Simulation summary

non-crystalline In–Ga–Zn oxide with [In]:[Ga]:[Zn] = 2:3:1, O atom (bonded to 1 In and 2 Ga at 1.83 to 2.18 Å) (the higher in coupling of 2 such), defect-free, quenched sample 7 by r2SCAN with semicore states (remark: such values missed their lab check; a learned potential made the glass) → NQCC C_Q for ¹⁷O 3.96 MHz
o-hafnium(IV) oxide [Pca2₁, No. 29], Ta_Hf–Zr_Hf pair, charge 0, spin 1/2, about C1 symmetry, nucleus: Zr with 7 O at 2.04 to 2.28 Å, part of the defect, 3.77 Å from the atom with the most spin by PBEsol on HSE06 geometries (remark: hardly checked against measurements for such a metal; the isotropic part is numerically unsure by about 3 MHz; the electron may be partly the host's own; the isotropic part lacks core polarization) → a_iso(⁹¹Zr) 10.6 MHz
cubic Y2O3 [Ia-3], N on O's site next to N on O's site, charge +1, C2 symmetry, local vibrational mode: the only one, mainly a stretch of N-N by HSE06 at r2SCAN's lattice (remark: its lab check passed, but had no case like this) → harmonic frequency 1120 1/cm
zircon-type hafnium(IV) silicate, Al_Si–F_O pair, charge -1, spin 1/2, about Cs symmetry, nucleus: O with 1 Si at 1.63 Å and 2 Hf at 2.11 to 2.25 Å, 4.35 Å from the atom with the most spin, mean of 2 alike by PBEsol on HSE06 geometries (remark: this charge is never the stable one) → ¹⁷O Fermi contact term -4.32 MHz, electron–nuclear dipolar coupling constant T for ¹⁷O (A∥ = A_iso + 2T) -0.12 MHz, atomic spin population (Voronoi partitioning) 0.002 electrons
gaseous In2(C4H7O3)2(Me)4 in the saturated vapor over solid In2(C4H7O3)2(Me)4 (C4H7O3 has SMILES COC(=O)C(C)[O-]), molecular crystal, space group P21 by r2SCAN+rVV10//rev-vdW-DF2 (remark: the same calculation in rev-vdW-DF2 missed its lab check on differences between like compounds; melting and decomposition are ignored) → yi at T_sat(1 Torr) 1
monoclinic zirconium(IV) oxide [P2₁/c, No. 14], Ga_Zr–Ge_Zr pair, charge 0, spin 1/2, about C1 symmetry, nucleus: O with 1 Ge at 1.88 Å and 1 Zr at 2.37 Å, with the most spin by DD-PBE0 on HSE06 geometries (remark: a lower, rearranged state exists) → ¹⁷O Fermi contact term -68.7 MHz, electron–nuclear dipolar coupling constant T for ¹⁷O (A∥ = A_iso + 2T) -92.1 MHz, ¹⁷O NQCC 9.80 MHz, atomic spin population (Voronoi partitioning) 0.589 electrons
Mg-doped InAlP₂ (P-4m2, 3.12% of In sites substituted, 3.4×10²⁰ cm⁻³), ordered alloy, periodic array of neutral dopants, at the undoped r2SCAN lattice, no spin-orbit coupling by LAK on r2SCAN geometries (remark: not checked against measurements) → carrier group velocity at the Fermi surface divided by that of the pristine host band, corrected for the array's zone folding 0.96, retained spectral weight (unfolded band, Fermi surface) 89 %, Mg-derived fraction of the band at the Fermi level EF 0.6 %, projection of the pristine host band onto the atom the dopant replaces, at the Fermi surface 0.5 %
amorphous HfOF₂, reaction Hf(PMe3)* + 4 F* → Hf vacancy + HfF4(PMe3)(g) at a top Hf atom (originally bonded to 6 F), 1.39 nm² cell by r2SCAN+rVV10 (remark: not checked against measurements; one site of one small amorphous model) → energy cost of releasing the etch product from the surface into the gas phase 3.26 eV
amorphous Ga-Zn oxide (Ga:Zn = 1:2), O atom (of a hydroxyl; neighbours Zn at 1.91 Å (which has 4 O), Zn at 2.03 Å (4 O), Zn at 2.19 Å (5 O); H at 1.027 Å; 1.03 Å from the defect) at interstitial H (charge -1; as a hydroxyl; nearest metals Zn at 2.2 Å, Zn at 2.4 Å, Zn at 2.5 Å, Zn at 2.6 Å and Zn at 2.7 Å) by LAK on r2SCAN geometries (remark: such values missed their lab check; a learned potential made the glass; metals trap two of the electrons, and in HSE06 such forms are almost never as stable as charge +1; includes a lasting rearrangement of the glass) → NQCC C_Q for ¹⁷O 3.98 MHz, quadrupole asymmetry parameter η 0.49
wurtzite cadmium monosulfide [P6₃mc, No. 186], point defect Bi_Cd by r2SCAN+rVV10 → closest bismuth–sulfur distance, charge state 0 2.70 Å, off-center displacement of Bi (charge state 0) 0.70 Å
gas-phase ion-pair formation e⁻ + GaCpMe2 → GaMe2⁺ + Cp⁻ + e⁻ by CCSD(T)//ωB97X-D3(BJ) (remark: not checked against measurements) → thermochemical onset at 0 K 7.18 eV
tantalum(IV) carbide (TaC) [Fm-3m, No. 225], Sn solute, rich limits set by the pure elements or spontaneous vacancies, ignoring other compounds by optB86b-vdW on r2SCAN geometries (remark: the same calculation in r2SCAN missed its lab check) → equilibrium activation energy for diffusion by the Ta vacancy mechanism, relative to its most stable site (Ta-rich limit) 8.20 eV, activation energy for C-vacancy-mediated diffusion at equilibrium under Ta-rich conditions, referenced to the most stable site 5.98 eV, activation energy for Ta-vacancy-mediated diffusion at equilibrium under C-rich conditions, referenced to the most stable site 7.61 eV, equilibrium activation energy for diffusion by the C vacancy mechanism, relative to its most stable site (C-rich limit) 7.76 eV
Si₀.₅Ge₀.₅(100) (2×1) reconstruction with one F on each atom of the dimers, etch step (*Ge)GeF3 + HF(g) → *GeH + GeF4(g) (HF breaking the last Ge-Ge back bond; once the site has reacted with 2 F2), 1.22 nm² cell by transition-state theory on rev-vdW-DF2//r2SCAN+rVV10 (remark: r2SCAN+rVV10 missed its lab check on barriers; one random arrangement of the alloy) → log10 of the gas-surface reaction rate per open site in s⁻¹ at 1 Torr and 25 °C, gas phase as the initial state -23.1, log10 of the gas-surface reaction rate per open site in s⁻¹ at 1 Torr and 250 °C, gas phase as the initial state -12.2, log10 of the gas-surface reaction rate per open site in s⁻¹ at 1 Torr and 600 °C, gas phase as the initial state -6.3, log10 of the unimolecular rate constant in s⁻¹ at 25 °C, adsorbed state to transition state -19.0, log10 of the unimolecular rate constant in s⁻¹ at 250 °C, adsorbed state to transition state -5.7, log10 of the unimolecular rate constant in s⁻¹ at 600 °C, adsorbed state to transition state 1.4
the aqueous cleavage of the In-O bond of In(OH)2(H2O)-OIn(OH)2(H2O) (a cluster model of In2O3) by NH2OH (by its O), 3 further explicit waters, etchant at 1 mol/L, a path on which the metal first binds the new group by ωB97M-V/C-PCM//B3LYP-D4 (remark: this method missed its lab check; the change with temperature is unreliable; the metal has fewer neighbors than in many solids, so may react far more easily than its film; the metal may hold too few waters; ωB97M-V's barriers on metals are below measured ones; forms with a further bridge, which can be much lower, were left out) → base-10 logarithm of the per-bond Eyring rate in s⁻¹ at 80 °C and an etchant concentration of 1 mol L⁻¹ 5.1
Ir(111), with a quarter layer of O in fcc hollows (2×2), surface Ir atom (bonded to 9 Ir, and to O of the adsorbate; 1.2 Å below the adsorbate-free surface's top heavy atom) beside intact adsorbed EtCOOH, coverage 0.98 per nm² by r2SCAN+rVV10 (remark: at best metastable, as a reacted form is lower) → shortest Ir–Ir bond length 2.70 Å, maximum Ir–Ir bond length 2.74 Å, Ir–O(ads) bond length 2.11 Å
β-gallium sesquioxide [C2/m, No. 12], Be_Ga–In_Ga pair, charge +1, spin 1, on the Ga site with 4 O at a mean 1.84 Å and the Ga site with 6 O at a mean 2.00 Å, about C1 symmetry, nucleus: Ga with 4 O at 1.82 to 1.93 Å, 3.2 Å from the atom with the most spin by DD-PBE0 on HSE06 geometries (remark: the sign means little, as η is near 1) → CQ(⁶⁹Ga) 30.5 MHz
amorphous In-Ga-Zn oxide (In:Ga:Zn = 1:3:6), O atom (neighbours Zn at 1.88 Å (which has 3 O), Ga at 1.94 Å (4 O), Zn at 2.04 Å (4 O), Zn at 2.22 Å (4 O); 2.75 Å from the defect) at an O vacancy (charge +2; the missing O was bonded to 4 Zn; nearest metals Zn at 2.1 Å, Zn at 2.6 Å, Zn at 2.8 Å, Zn at 2.9 Å and Ga at 3.5 Å) by LAK ΔSCF on r2SCAN geometries (remark: not checked against measurements; a learned potential made the glass; without the cell's charged background, about 0.2 eV higher per unit of positive charge) → ΔEB(O 1s) with respect to the pristine-film O average 0.90 eV
cubic BN (F-43m) doped with Ge on 6.25% of the B sites (5.3×10²¹ cm⁻³), periodic array of neutral dopants, at the undoped r2SCAN lattice, no spin-orbit coupling by TASK on r2SCAN geometries (remark: not checked against measurements) → mean energy of the Ge s level in the conduction band (above the valence band edge) 8.36 eV, bottom of the Ge s level in the conduction band (above the valence band edge) 8.22 eV, top of the Ge s level in the conduction band (above the valence band edge) 8.44 eV, filling of the Ge s level in the conduction band 0.0 %, share on Ge of the Ge s level in the conduction band 33 %
amorphous ternary oxide containing indium and zinc in a mole ratio of 1 to 1, In atom (bonded to 5 O; 3.08 Å from the defect) at interstitial H (charge -1; as a hydroxyl; nearest metals Zn at 2.4 Å, Zn at 2.5 Å, Zn at 2.8 Å, Zn at 2.8 Å and Zn at 2.8 Å) by r2SCAN (remark: such values missed their lab check, which had only other elements; a learned potential made the glass; it may ionize in a larger cell; metals trap two of the electrons, and in HSE06 such forms are almost never as stable as charge +1) → ¹¹⁵In quadrupolar coupling constant C_Q -175 MHz, quadrupole asymmetry parameter η 0.80
Mn substituting for one Ru atom at a depth of 2.3 Å in Ru(10-11) by rev-vdW-DF2 (remark: this method missed its lab check on pure metals) → energy of substituting a free manganese atom for ruthenium, with the removed atom going to solid ruthenium -4.02 eV, segregation energy relative to the equivalent site 4.4 Å below the surface (negative if this site is favored) -0.14 eV
reaction Ni(acac)2* → Ni(acac)* + acac* on Al-terminated Ni2Al3(10-11), acac: acetylacetonate by r2SCAN+rVV10//rev-vdW-DF2 (remark: the same calculation in rev-vdW-DF2 missed its lab check) → reaction barrier measured from the adsorbed reactant 0.28 eV, apparent activation energy relative to the gas-phase reactant -5.43 eV
hydrogen-terminated silicon (110) with one hydrogen atom on each outermost silicon atom, C atom (in C5H3F6O2; bonded to H, O and 2 C) of reacted hexafluoroacetylacetone (enol) (turned into C5H3F6O2 (with H from the slab, on Si)), coverage 0.80 per nm² by r2SCAN ΔSCF on r2SCAN+rVV10 geometries (remark: its lab check passed, but had no case like this; other products may be lower) → C 1s BE (vs. E_vac of the adsorbate-free surface, one-point calibration to experiment) 292.03 eV
[Cd(C₂O₄)₂(H₂O)₂]²⁻(aq), distorted octahedral, singlet, ligand bound by 4 carboxyl O; ligand, in any protonation state: oxalate by B3LYP-D4/C-PCM with no outer waters → max. harmonic vib. freq. 3832 1/cm
osmium monosilicide (OsSi) [Pm-3m, No. 221] by PBEsol + non-self-consistent spin-orbit coupling on rescaled r2SCAN geometries (remark: not checked against measurements) → bulk ballistic G/A along [1-10] (T = 300 K) 0.342 ×10¹⁵ S/m²
a-ZnSnO₃, reaction Sn-O + HF → Sn-F + H-O of one molecule with one Sn-O bond, at one 2.08 Å bond picked as typical, with the attacked Sn bonded to 6 O, and the leaving O to 2 Zn and 2 Sn at angles of 100°, 102° and 129° to the bond by PBE0-D3(BJ) on r2SCAN+rVV10 geometries (remark: a learned potential made the glass) → calculated supercell bandgap at the Γ point prior to insertion of the molecule 3.13 eV
interstitial H near the interface of Si2N2O on Si(001), 0.1 Å into the amorphous Si2N2O from interface 2, bonded to 1 N at charge +1, bonded to 1 Si at charge -1 by HSE06 (remark: one site in one model; its depth differs with its charge) → net spin magnetic moment in charge state +1 0.00 Bohr magnetons, shortest bond distance from the H atom, to a neighbouring N, charge state +1 1.025 Å, IAO charge on the hydrogen atom (q = +1) 0.33 e
wurtzite ZnO [P63mc], Ag on Zn's site next to S on O's site, charge 0, nearly C3v symmetry by r2SCAN → mean S–Zn distance (defect S to 3 Zn neighbours) 2.257 Å, net integrated spin magnetization 1 Bohr magnetons
bare (111) facet of bixbyite-structured Sc₂O₃, ligand transfer O* + Hacac → O-H* + acac*, which hands acac to a top Sc atom (originally bonded to 5 O), 1.67 nm² cell by r2SCAN+rVV10 → Bader atomic charge of the reacting scandium atom in the transition-state structure 2.08 e, Bader atomic charge of the reacting hydrogen atom in the transition-state structure 0.65 e
Cl adsorbed at the Ni termination of δ-Ni₂Si(100) (b < a < c axis convention) in the presence of 2.9 pre-adsorbed PF₃ per nm², 1.05 nm² cell by rev-vdW-DF2 → Bader net charge Q_ads -0.47 e, Δφ on adsorption 0.16 eV, largest harmonic frequency of the adsorbed species 257 1/cm
initially clean W(110) with 10.6 H atoms added per nm², recoil ejection of W from the surface, kick along the outward normal to the W atom, which has 10 W-W and 3 W-H bonds to the surface and lies 1.06 Å below the highest atom, 0.85 nm² cell at 0 K, one trajectory after a recoil of 11.64 eV by r2SCAN molecular dynamics → elevation of W relative to its starting height at an elapsed time of 16.19 fs 0.55 Å, elevation of W relative to its starting height at an elapsed time of 31.59 fs 1.03 Å, elevation of W relative to its starting height at an elapsed time of 48.81 fs 1.52 Å, elevation of W relative to its starting height at an elapsed time of 70.35 fs 2.04 Å, elevation of W relative to its starting height at an elapsed time of 94.55 fs 2.52 Å, elevation of W relative to its starting height at an elapsed time of 125.14 fs 3.02 Å
combined attack of HF and H₃O⁺ on an In(OH)₂(H₂O)-NHIn(OH)₂(H₂O) cluster representing InN with In–N bond rupture in aqueous medium, 3 further explicit waters, etchant at 1 mol/L, its parts already together, a path on which the metal first binds the new group by ωB97M-V/C-PCM//B3LYP-D4 (remark: this method missed its lab check; includes the metal's uptake of water; the metal may hold too few waters; forms with a further bridge, which can be much lower, were left out) → Gibbs free energy of the reactant complex relative to the separated reactants at 25 °C -147.5 kJ mol⁻¹, ΔG‡(TS1) vs. separated reactants (In–F formation, 25 °C) -124.5 kJ mol⁻¹, ΔG of the intermediate vs. separated reactants (bond intact, new ligand other than H2O on the metal, 25 °C) -168.8 kJ mol⁻¹, free energy of the product complex with respect to the isolated reactants at 25 °C -191.2 kJ mol⁻¹
CCHCHCHCO* dissociation into CHCHCHC* and CO* on Rh(100) by r2SCAN+rVV10//rev-vdW-DF2 (remark: the same calculation in rev-vdW-DF2 missed its lab check) → reaction barrier measured from the adsorbed reactant 0.44 eV